Relaxed structures from a DFT study of these cases:
- an O vacancy with added NH near the interface of SiO2 on the polar faces of GaN
- an O vacancy near the interface of SiO2 on the polar faces of GaN

They can include metastable forms and reference structures, such as a clean host or a free molecule. Learned potentials proposed many of the starting structures, and made any amorphous part.

A periodic cell (Ga79H7N76O72Si33, charge +2), relaxed in r2SCAN:
267
Lattice="11.4786 0 0 -0.4415 11.4701 0 0.483 -0.349 25.1699" pbc="T T T"
N 2.29 8.844 0.449
N 8.448 7.195 0.529
N 4.585 11.11 0.611
N 9.372 4.175 0.716
N 3.213 5.727 0.724
N 0.107 6.472 0.728
N 5.402 8.008 0.693
N 6.241 4.875 0.759
N 10.698 9.557 0.84
N 1.875 0.454 0.86
N 10.305 1.181 0.922
N 7.19 1.919 0.912
N 0.999 3.461 0.863
N 7.712 10.35 0.859
N 4.101 2.718 0.981
Ga 4.063 9.344 1.216
Ga 3.707 0.877 1.349
Ga 8.006 5.423 1.275
Ga 1.871 7.055 1.265
Ga 10.244 7.728 1.258
Ga 7.188 8.544 1.33
Ga 1.016 10.084 1.327
Ga 6.748 0.108 1.391
Ga 8.969 2.424 1.447
Ga 2.752 3.991 1.44
Ga 11.111 4.731 1.371
Ga 4.988 6.198 1.37
Ga 0.553 1.697 1.512
Ga 5.872 3.179 1.533
Ga 9.445 10.884 1.505
N 4.082 9.311 3.224
N 3.666 0.882 3.342
N 11.135 4.711 3.339
N 8.054 5.482 3.272
N 4.977 6.247 3.317
N 1.888 7.038 3.255
N 10.243 7.768 3.256
N 7.181 8.529 3.29
N 1.009 10.064 3.297
N 6.745 0.115 3.363
N 0.57 1.669 3.44
N 8.946 2.426 3.409
N 2.754 3.969 3.38
N 9.409 10.839 3.437
N 5.863 3.18 3.454
Ga 3.207 5.763 3.94
Ga 0.112 6.513 3.898
Ga 8.498 7.249 3.932
Ga 5.403 8.041 3.912
Ga 2.339 8.806 3.922
Ga 10.731 9.531 3.949
Ga 1.901 0.371 3.968
Ga 10.279 1.161 4.037
Ga 7.188 1.893 4.02
Ga 4.074 2.672 3.995
Ga 0.99 3.464 4.004
Ga 9.365 4.225 3.976
Ga 6.306 4.99 3.976
Ga 7.628 10.306 3.972
Ga 4.533 11.071 3.952
N 1.882 0.374 5.941
N 9.362 4.217 5.947
N 6.297 4.992 5.931
N 3.221 5.752 5.895
N 0.12 6.506 5.883
N 8.499 7.259 5.905
N 5.417 8.037 5.895
N 2.342 8.815 5.894
N 10.736 9.546 5.92
N 7.636 10.31 5.946
N 4.538 11.078 5.929
N 10.28 1.146 6.008
N 7.182 1.908 5.976
N 4.073 2.685 5.956
N 0.988 3.443 5.952
Ga 3.648 0.887 6.538
Ga 5.853 3.209 6.544
Ga 2.748 3.986 6.543
Ga 11.14 4.721 6.527
Ga 1.9 7.024 6.492
Ga 10.263 7.77 6.523
Ga 7.179 8.527 6.55
Ga 6.748 0.115 6.553
Ga 0.582 1.659 6.579
Ga 8.944 2.429 6.577
Ga 8.044 5.494 6.584
Ga 4.975 6.259 6.557
Ga 4.105 9.296 6.553
Ga 1.012 10.064 6.558
Ga 9.409 10.805 6.556
N 1.925 7.029 8.431
N 6.758 0.123 8.521
N 3.64 0.897 8.502
N 5.844 3.217 8.502
N 2.715 4.002 8.495
N 11.133 4.701 8.483
N 4.982 6.254 8.534
N 10.257 7.772 8.489
N 7.191 8.534 8.526
N 4.122 9.296 8.545
N 0.582 1.65 8.595
N 8.948 2.406 8.566
N 8.028 5.488 8.56
N 1.014 10.072 8.551
N 9.433 10.793 8.561
Ga 4.048 2.726 9.044
Ga 0.16 6.504 8.99
Ga 10.279 1.121 9.066
Ga 7.14 1.928 9.125
Ga 9.372 4.222 9.138
Ga 2.333 8.775 9.122
Ga 7.64 10.312 9.141
Ga 4.537 11.114 9.084
Ga 1.917 0.369 9.194
Ga 0.98 3.472 9.17
Ga 6.26 4.973 9.228
Ga 3.211 5.764 9.169
Ga 8.505 7.267 9.18
Ga 5.455 8.005 9.18
Ga 10.759 9.499 9.182
N 3.969 2.768 10.941
N 0.232 6.508 10.86
N 7.069 1.951 11.069
N 9.341 4.249 11.083
N 3.224 5.773 11.106
N 2.368 8.795 11.088
N 7.683 10.344 11.098
N 4.523 11.14 11.075
N 10.167 1.232 11.207
N 0.911 3.47 11.203
N 8.503 7.284 11.162
N 5.474 8.037 11.217
N 10.81 9.439 11.244
N 1.939 0.39 11.256
N 6.208 4.955 11.255
Ga 4.128 9.33 11.439
Ga 3.75 1.039 11.648
Ga 11.096 4.854 11.613
Ga 6.761 0.16 11.681
Ga 0.57 1.659 11.689
Ga 8.779 2.538 11.709
Ga 5.691 3.133 11.724
Ga 10.345 7.557 11.664
Ga 9.455 10.698 11.661
Ga 2.729 4.022 11.797
Ga 7.993 5.489 11.772
Ga 1.888 6.998 11.778
Ga 4.91 6.266 11.95
Ga 7.237 8.585 11.874
Ga 1.106 10.026 11.877
N 10.686 0.643 12.736
O 10.632 6.09 13.055
O 4.898 2.067 13.22
H 2.73 3.932 13.322
H 1.679 6.999 13.296
O 6.088 11.227 13.409
O 8.627 2.197 13.489
O 8.171 5.395 13.563
O 7.458 8.95 13.663
O 1.514 9.888 13.674
O 4.829 6.403 13.779
Si 9.611 1.128 14.14
Si 9.596 5.645 14.245
Si 7.058 10.358 14.348
O 8.443 11.226 14.629
Si 4.993 2.491 14.803
H 3.416 0.096 14.941
O 6.09 3.682 14.877
O 10.145 4.302 14.933
O 3.274 8.152 14.916
Si 2.299 9.405 14.97
Si 3.993 6.678 15.127
O 3.463 10.743 15.099
O 10.581 1.735 15.275
O 3.53 2.926 15.342
O 2.845 5.522 15.309
O 9.645 6.883 15.286
O 1.003 3.513 15.616
O 5.435 1.226 15.736
O 6.103 10.225 15.686
Si 10.909 3.233 15.864
Si 2.501 4.056 15.921
O 7.425 5.84 16.053
Si 4.863 11.141 16.107
Si 6.819 4.324 16.185
O 1.481 9.501 16.316
O 4.835 6.794 16.536
Si 8.548 6.97 16.463
O 7.923 3.265 16.695
O 8.17 8.541 16.669
O 10.479 9.878 16.885
O 5.649 4.444 17.304
O 10.383 3.305 17.405
O 2.604 4.142 17.502
Si 8.998 9.653 17.529
Si 0.453 9.569 17.566
O 4.309 10.815 17.557
O 8.079 10.977 17.701
Si 5.303 5.936 17.87
O 9.159 6.511 17.884
Si 8.864 3.191 18.031
O 0.497 8.147 18.337
O 0.932 10.784 18.535
O 6.639 6.425 18.689
O 8.631 1.821 18.832
Si 2.759 4.872 18.924
O 4.074 5.829 18.901
Si 8.043 0.334 19.039
O 9.36 9.195 19.039
Si 4.921 -0.172 19.124
O 8.416 4.37 19.051
Si 8.179 5.978 19.071
O 6.451 0.321 19.202
O 1.472 5.801 19.224
O 3.998 1.139 19.318
Si 0.998 7.291 19.635
O 2.94 3.652 19.94
O 4.079 10.019 20.042
Si 1.219 -0.136 20.074
O 2.277 8.062 20.242
O 1.64 1.414 20.268
Si 3.125 2.1 20.314
Si 9.448 10.092 20.4
O 8.182 11.091 20.374
O 8.626 6.607 20.475
O 10.727 11.071 20.493
O 11.25 7.122 20.692
Si 2.895 9.371 20.971
O 1.736 10.495 21.058
Si 9.785 7.347 21.337
O 9.493 8.935 21.505
O 3.939 2.191 21.698
O 5.344 0.035 22.329
O 3.247 8.919 22.491
Si 4.824 1.466 22.826
O 9.668 6.734 22.852
O 5.73 8.946 23.405
O 4.92 4.458 23.509
O 1.12 7.627 23.515
O 6.04 2.222 23.594
O 9.762 2.208 23.634
O 8.362 4.407 23.647
O 11.062 4.563 23.552
O 2.323 5.023 23.564
O 1.113 1.176 23.737
O 6.969 6.546 23.662
O 7.784 -0.262 23.811
O 4.269 6.898 23.809
O 8.316 8.618 23.847
Si 2.281 8.685 23.796
O 9.908 10.636 23.836
Ga 5.598 10.687 23.776
Ga 0.757 5.877 23.932
O 1.627 10.182 23.882
O 3.696 1.007 23.967
Ga 6.602 3.993 23.974
Si 8.522 7.031 23.958
Ga 10.849 0.879 24.113
Si 9.787 3.749 24.056
Si 3.772 5.367 24.092
Si 5.73 7.546 24.088
Si 2.3 0.261 24.267
Si 8.441 10.154 24.254
H 1.488 3.057 25.008
H 11.125 9.333 24.993
H 7.647 1.54 25.055
H 4.671 2.397 25.135

A periodic cell (Ga79H7N76O72Si33, charge +1, net moment 1 μB), relaxed in r2SCAN:
267
Lattice="11.4786 0 0 -0.4415 11.4701 0 0.483 -0.349 25.1699" pbc="T T T"
N 2.312 8.856 0.433
N 8.468 7.206 0.513
N 4.606 11.126 0.603
N 9.394 4.186 0.708
N 6.261 4.888 0.745
N 3.233 5.741 0.717
N 0.127 6.485 0.722
N 5.42 8.021 0.685
N 10.72 9.571 0.834
N 1.9 0.471 0.853
N 10.327 1.193 0.916
N 7.214 1.933 0.903
N 1.022 3.474 0.856
N 7.734 10.365 0.856
N 4.127 2.731 0.968
Ga 4.083 9.358 1.207
Ga 3.732 0.891 1.345
Ga 8.026 5.436 1.265
Ga 1.892 7.071 1.257
Ga 10.264 7.741 1.25
Ga 7.209 8.555 1.32
Ga 1.042 10.097 1.313
Ga 6.769 0.122 1.385
Ga 8.993 2.437 1.443
Ga 2.777 4.003 1.433
Ga 11.134 4.745 1.363
Ga 5.011 6.21 1.363
Ga 0.576 1.71 1.505
Ga 5.896 3.194 1.523
Ga 9.468 10.896 1.502
N 1.917 7.052 3.245
N 10.269 7.78 3.248
N 4.11 9.323 3.214
N 3.696 0.896 3.332
N 11.164 4.725 3.329
N 8.081 5.495 3.261
N 5.009 6.259 3.309
N 7.21 8.539 3.28
N 1.039 10.076 3.283
N 6.773 0.127 3.354
N 0.599 1.682 3.434
N 8.976 2.438 3.405
N 5.894 3.194 3.441
N 2.786 3.981 3.371
N 9.438 10.852 3.435
Ga 3.237 5.778 3.935
Ga 0.141 6.527 3.894
Ga 8.526 7.26 3.93
Ga 5.431 8.053 3.908
Ga 2.369 8.82 3.919
Ga 10.764 9.541 3.943
Ga 1.933 0.381 3.96
Ga 10.309 1.174 4.036
Ga 7.214 1.905 4.013
Ga 4.108 2.684 3.993
Ga 1.022 3.48 3.997
Ga 9.394 4.242 3.968
Ga 6.337 5.001 3.977
Ga 7.653 10.316 3.966
Ga 4.562 11.082 3.95
N 1.922 0.383 5.925
N 4.116 2.694 5.946
N 1.028 3.462 5.94
N 9.398 4.234 5.934
N 6.338 5.001 5.931
N 3.259 5.77 5.884
N 0.156 6.52 5.873
N 8.533 7.266 5.901
N 5.451 8.049 5.884
N 2.377 8.831 5.886
N 10.776 9.555 5.911
N 7.663 10.318 5.938
N 4.573 11.09 5.92
N 10.317 1.159 6.017
N 7.214 1.918 5.962
Ga 3.684 0.897 6.544
Ga 2.795 4.001 6.535
Ga 11.176 4.737 6.528
Ga 1.936 7.041 6.492
Ga 10.298 7.78 6.526
Ga 9.44 10.8 6.532
Ga 6.778 0.13 6.558
Ga 0.642 1.677 6.561
Ga 8.966 2.455 6.555
Ga 5.891 3.218 6.557
Ga 8.083 5.503 6.603
Ga 5.016 6.272 6.557
Ga 7.21 8.531 6.551
Ga 4.141 9.308 6.559
Ga 1.051 10.079 6.571
N 1.962 7.047 8.424
N 6.793 0.142 8.515
N 3.672 0.908 8.491
N 8.987 2.421 8.549
N 5.904 3.218 8.51
N 2.778 4.014 8.47
N 11.168 4.717 8.471
N 5.037 6.266 8.523
N 10.292 7.789 8.481
N 7.229 8.533 8.518
N 4.165 9.309 8.538
N 0.639 1.669 8.579
N 8.08 5.485 8.58
N 1.055 10.092 8.551
N 9.464 10.799 8.552
Ga 10.335 1.139 8.862
Ga 0.196 6.52 8.995
Ga 4.097 2.727 9.053
Ga 2.379 8.792 9.136
Ga 7.658 10.315 9.13
Ga 4.567 11.133 9.102
Ga 7.198 1.932 9.165
Ga 1.039 3.502 9.165
Ga 9.427 4.216 9.175
Ga 6.299 4.978 9.247
Ga 3.26 5.779 9.152
Ga 8.547 7.275 9.196
Ga 5.491 8.016 9.198
Ga 10.808 9.509 9.194
Ga 1.96 0.389 9.257
N 4.051 2.767 10.934
N 0.261 6.54 10.86
N 7.199 1.944 11.111
N 1.018 3.562 11.115
N 9.419 4.184 11.124
N 3.291 5.814 11.068
N 2.425 8.806 11.097
N 7.699 10.332 11.064
N 4.574 11.161 11.066
N 8.546 7.275 11.178
N 5.516 8.048 11.228
N 10.843 9.456 11.22
N 2.013 0.401 11.263
N 6.254 4.958 11.268
Ga 4.181 9.36 11.476
Ga 11.175 4.869 11.618
Ga 9.452 10.662 11.634
Ga 6.804 0.152 11.698
Ga 3.809 1.055 11.745
Ga 5.767 3.118 11.741
Ga 10.389 7.574 11.688
N 10.441 1.174 11.788
Ga 2.818 4.062 11.759
Ga 8.052 5.459 11.77
Ga 1.94 7.006 11.774
Ga 8.913 2.48 11.885
Ga 7.27 8.583 11.902
Ga 1.156 10.044 11.88
Ga 0.835 1.838 11.996
Ga 4.943 6.28 11.976
N 10.345 0.33 13.105
O 10.655 6.077 13.071
O 4.905 2.02 13.195
H 2.853 4.01 13.283
H 1.704 6.908 13.275
H 11.295 0.136 13.447
O 6.08 11.144 13.39
O 8.486 2.129 13.634
O 8.197 5.335 13.558
O 7.487 8.944 13.691
O 1.285 9.771 13.671
O 4.739 6.436 13.791
Si 9.611 5.617 14.255
Si 9.347 1.057 14.438
Si 6.924 10.273 14.445
Si 4.931 2.4 14.806
O 6.009 3.63 14.875
O 3.034 8.075 14.925
Si 2.247 9.492 14.942
O 3.387 10.663 14.937
O 10.147 4.279 14.96
O 8.176 11.208 14.989
Si 3.843 6.676 15.123
O 3.472 2.877 15.314
O 2.76 5.449 15.297
O 9.596 6.854 15.294
O 10.403 1.708 15.464
O 5.403 1.14 15.699
O 0.941 3.421 15.707
O 5.878 10.079 15.673
Si 2.452 3.983 15.927
Si 10.839 3.213 15.954
O 7.327 5.842 16.01
Si 4.597 11.042 15.962
Si 6.73 4.318 16.16
O 1.406 9.592 16.299
Si 8.465 6.949 16.441
O 4.698 6.779 16.537
O 7.86 3.293 16.692
O 8.105 8.523 16.653
O 10.392 9.906 16.869
O 5.576 4.446 17.294
O 10.292 3.359 17.486
O 2.6 4.088 17.509
Si 0.386 9.613 17.526
Si 8.917 9.655 17.506
O 4.113 10.817 17.481
O 7.975 10.954 17.704
Si 5.202 5.932 17.855
O 9.055 6.474 17.868
Si 8.755 3.202 18.056
O 0.433 8.178 18.295
O 0.816 10.809 18.548
O 6.538 6.44 18.674
O 8.501 1.813 18.823
Si 2.681 4.853 18.915
O 4.004 5.798 18.925
Si 4.776 -0.161 19.013
Si 7.909 0.319 19.012
O 9.286 9.199 19.021
O 6.317 0.298 19.144
O 8.281 4.366 19.087
O 1.388 5.8 19.15
Si 8.069 5.977 19.063
O 3.889 1.175 19.259
Si 0.926 7.295 19.568
O 2.8 3.654 19.973
O 3.935 10.065 19.994
Si 1.111 -0.148 20.091
O 2.217 8.025 20.21
O 1.582 1.38 20.346
Si 3.052 2.099 20.307
Si 9.343 10.108 20.374
O 8.052 11.079 20.354
O 8.54 6.621 20.458
O 10.602 11.112 20.498
O 11.177 7.134 20.633
Si 2.799 9.357 20.924
O 1.581 10.413 21.064
Si 9.72 7.363 21.289
O 9.412 8.947 21.482
O 3.939 2.189 21.657
O 5.346 0.041 22.322
O 3.22 8.91 22.437
Si 4.829 1.482 22.79
O 9.646 6.748 22.812
O 5.72 8.964 23.403
O 4.928 4.469 23.505
O 11.068 4.588 23.543
O 1.111 7.651 23.52
O 6.052 2.238 23.554
O 9.783 2.221 23.629
O 8.374 4.414 23.641
O 2.333 5.042 23.563
O 1.128 1.19 23.738
O 6.973 6.558 23.653
O 7.801 -0.249 23.809
O 4.278 6.912 23.8
Si 2.291 8.697 23.769
O 9.926 10.642 23.834
Ga 5.611 10.708 23.764
Ga 0.767 5.897 23.924
Si 8.528 7.042 23.942
O 8.313 8.63 23.853
O 1.661 10.203 23.878
O 3.707 1.043 23.95
Si 9.801 3.763 24.049
Ga 6.612 4.001 23.956
Ga 10.865 0.886 24.105
Si 3.784 5.382 24.086
Si 5.739 7.562 24.08
Si 2.324 0.283 24.259
Si 8.456 10.166 24.251
H 7.675 1.552 25.046
H 1.512 3.069 25.002
H 11.143 9.346 24.987
H 4.69 2.404 25.122

A periodic cell (Ga79H7N76O72Si33, charge +2), relaxed in HSE06:
267
Lattice="11.4786 0 0 -0.4415 11.4701 0 0.483 -0.349 25.1699" pbc="T T T"
N 8.468 7.209 0.521
N 2.315 8.857 0.452
N 4.607 11.126 0.62
N 9.396 4.189 0.726
N 3.237 5.741 0.727
N 0.132 6.486 0.736
N 5.421 8.023 0.699
N 6.259 4.888 0.757
N 1.902 0.469 0.874
N 10.328 1.195 0.938
N 7.215 1.935 0.923
N 1.023 3.473 0.876
N 10.721 9.573 0.852
N 7.735 10.362 0.879
N 4.126 2.729 0.982
Ga 4.085 9.36 1.213
Ga 8.024 5.439 1.262
Ga 1.895 7.072 1.26
Ga 10.265 7.741 1.251
Ga 7.21 8.553 1.323
Ga 1.044 10.095 1.319
Ga 6.769 0.122 1.387
Ga 3.734 0.891 1.352
Ga 2.78 4.004 1.436
Ga 11.137 4.747 1.369
Ga 5.012 6.212 1.366
Ga 0.577 1.709 1.516
Ga 8.994 2.44 1.452
Ga 5.895 3.196 1.528
Ga 9.469 10.898 1.512
N 4.11 9.324 3.226
N 3.696 0.896 3.346
N 11.165 4.728 3.34
N 8.078 5.499 3.265
N 5.007 6.261 3.316
N 1.917 7.054 3.254
N 10.268 7.781 3.254
N 7.209 8.539 3.288
N 1.04 10.076 3.296
N 6.771 0.128 3.362
N 8.975 2.439 3.422
N 5.891 3.197 3.449
N 2.785 3.983 3.381
N 0.598 1.682 3.455
N 9.438 10.854 3.453
Ga 3.237 5.782 3.932
Ga 0.142 6.531 3.889
Ga 8.524 7.262 3.928
Ga 5.431 8.054 3.907
Ga 2.371 8.819 3.919
Ga 10.765 9.539 3.938
Ga 4.563 11.081 3.949
Ga 1.934 0.379 3.958
Ga 10.307 1.175 4.038
Ga 7.208 1.905 4.007
Ga 4.108 2.686 3.989
Ga 1.022 3.484 3.995
Ga 9.391 4.249 3.96
Ga 6.336 5.004 3.973
Ga 7.649 10.315 3.96
N 1.923 0.382 5.939
N 4.113 2.695 5.95
N 9.392 4.244 5.929
N 6.333 5.003 5.933
N 3.257 5.773 5.886
N 0.155 6.525 5.876
N 8.531 7.271 5.904
N 5.448 8.05 5.891
N 2.377 8.83 5.894
N 10.776 9.551 5.911
N 7.657 10.318 5.937
N 4.573 11.088 5.926
N 7.204 1.918 5.96
N 1.027 3.467 5.951
N 10.315 1.161 6.051
Ga 3.692 0.898 6.531
Ga 0.65 1.681 6.536
Ga 8.947 2.473 6.528
Ga 5.888 3.222 6.548
Ga 2.8 4.007 6.521
Ga 11.167 4.746 6.509
Ga 1.934 7.04 6.488
Ga 10.294 7.779 6.52
Ga 7.206 8.532 6.546
Ga 9.432 10.782 6.51
Ga 6.777 0.13 6.551
Ga 8.076 5.511 6.593
Ga 5.012 6.274 6.552
Ga 4.14 9.308 6.555
Ga 1.048 10.072 6.558
N 1.958 7.043 8.427
N 6.795 0.143 8.516
N 3.68 0.907 8.489
N 8.97 2.434 8.527
N 5.897 3.221 8.508
N 2.781 4.019 8.464
N 11.155 4.729 8.459
N 5.03 6.268 8.525
N 10.286 7.795 8.483
N 7.225 8.538 8.519
N 4.161 9.31 8.544
N 9.46 10.792 8.54
N 0.634 1.67 8.627
N 8.072 5.491 8.575
N 1.05 10.083 8.552
Ga 10.306 1.139 8.731
Ga 4.098 2.73 9.042
Ga 0.187 6.529 8.984
Ga 1.038 3.542 9.102
Ga 2.377 8.784 9.127
Ga 7.659 10.317 9.123
Ga 4.575 11.129 9.095
Ga 1.984 0.362 9.198
Ga 7.191 1.935 9.152
Ga 9.414 4.22 9.155
Ga 6.294 4.982 9.237
Ga 3.259 5.783 9.152
Ga 8.54 7.277 9.187
Ga 5.49 8.015 9.188
Ga 10.796 9.513 9.189
N 4.039 2.766 10.927
N 0.25 6.531 10.852
N 7.188 1.945 11.103
N 0.991 3.559 11.092
N 9.407 4.178 11.108
N 3.274 5.796 11.077
N 2.416 8.808 11.091
N 7.702 10.341 11.064
N 4.561 11.157 11.067
N 8.537 7.278 11.171
N 5.506 8.046 11.219
N 10.836 9.454 11.227
N 2.008 0.407 11.286
N 6.246 4.958 11.259
Ga 0.713 1.763 11.457
Ga 4.174 9.353 11.459
Ga 11.141 4.877 11.606
Ga 6.799 0.153 11.692
Ga 3.831 1.063 11.749
Ga 5.761 3.125 11.731
Ga 10.377 7.564 11.683
Ga 9.435 10.624 11.683
N 10.433 1.176 11.806
Ga 2.809 4.046 11.755
Ga 8.042 5.464 11.762
Ga 1.928 7.001 11.767
Ga 8.886 2.494 11.88
Ga 7.256 8.582 11.892
Ga 1.146 10.012 11.892
Ga 4.937 6.278 11.972
N 10.403 0.357 13.085
O 10.638 6.075 13.059
O 4.885 2.038 13.191
H 2.725 3.901 13.276
H 1.664 6.934 13.271
H 11.338 0.129 13.427
O 6.094 11.17 13.387
O 8.203 5.313 13.543
O 8.517 2.115 13.621
O 7.491 8.971 13.666
O 1.295 9.817 13.682
O 4.728 6.429 13.78
Si 9.605 5.61 14.254
Si 9.379 1.057 14.434
Si 6.933 10.292 14.436
Si 4.926 2.405 14.812
O 6.014 3.62 14.877
O 10.161 4.274 14.943
O 3.029 8.071 14.889
Si 2.251 9.489 14.953
O 3.395 10.65 14.958
O 8.211 11.203 14.956
Si 3.837 6.675 15.114
O 3.468 2.889 15.309
O 2.755 5.449 15.273
O 9.585 6.844 15.287
O 10.44 1.712 15.44
O 5.386 1.14 15.691
O 0.946 3.42 15.685
O 5.897 10.103 15.665
Si 2.45 3.996 15.926
Si 10.848 3.22 15.954
O 7.325 5.839 15.998
Si 4.604 11.043 15.976
Si 6.728 4.318 16.163
O 1.408 9.561 16.303
Si 8.461 6.94 16.443
O 4.689 6.777 16.524
O 7.861 3.302 16.695
O 8.117 8.514 16.659
O 10.405 9.879 16.87
O 5.567 4.452 17.282
O 10.29 3.355 17.474
O 2.575 4.117 17.501
Si 0.393 9.589 17.536
Si 8.932 9.642 17.514
O 4.137 10.815 17.493
O 8.003 10.948 17.702
Si 5.2 5.936 17.846
O 9.05 6.454 17.862
Si 8.755 3.202 18.058
O 0.448 8.158 18.305
O 0.821 10.791 18.545
O 6.54 6.432 18.66
O 8.506 1.808 18.809
Si 2.687 4.854 18.922
O 4.003 5.805 18.912
Si 4.803 -0.181 19.031
Si 7.931 0.311 19.009
O 9.303 9.196 19.027
O 6.344 0.27 19.148
O 8.284 4.359 19.09
Si 8.066 5.969 19.062
O 1.396 5.79 19.189
O 3.922 1.153 19.289
Si 0.929 7.287 19.59
O 2.839 3.639 19.952
O 3.961 10.038 20
Si 1.129 -0.153 20.084
O 2.21 8.027 20.23
O 1.592 1.381 20.316
Si 3.067 2.088 20.308
Si 9.362 10.104 20.377
O 8.085 11.087 20.35
O 8.537 6.619 20.45
O 10.63 11.091 20.508
O 11.17 7.13 20.642
Si 2.813 9.353 20.932
O 1.617 10.432 21.056
Si 9.711 7.36 21.289
O 9.407 8.942 21.482
O 3.916 2.185 21.678
O 5.355 0.06 22.339
O 3.219 8.914 22.449
Si 4.818 1.489 22.805
O 9.627 6.75 22.811
O 5.718 8.97 23.426
O 4.944 4.511 23.499
O 1.126 7.648 23.546
O 6.025 2.258 23.578
O 11.065 4.601 23.567
O 2.342 5.041 23.579
O 9.79 2.23 23.653
O 8.376 4.421 23.669
O 6.969 6.566 23.669
O 7.8 -0.246 23.848
O 1.13 1.185 23.772
O 4.268 6.932 23.827
Si 2.302 8.695 23.783
Ga 5.614 10.714 23.771
Ga 0.78 5.895 23.933
Si 8.523 7.046 23.948
O 8.309 8.634 23.871
O 1.67 10.198 23.901
O 9.921 10.645 23.869
O 3.709 1.033 23.971
Ga 6.612 4.011 23.961
Ga 10.864 0.889 24.119
Si 9.803 3.77 24.066
Si 3.79 5.394 24.094
Si 5.737 7.568 24.095
Si 2.327 0.277 24.28
Si 8.454 10.165 24.276
H 1.513 3.06 25.024
H 11.143 9.353 25.007
H 7.681 1.553 25.067
H 4.697 2.396 25.136
